r2SCAN+rVV10 run on one Zn atom on suspended single-layer 1H-MoSe2 with one O substituting for Se on the upper side, at the transition state for passing through finished: sheet deformation energy = 5.02 eV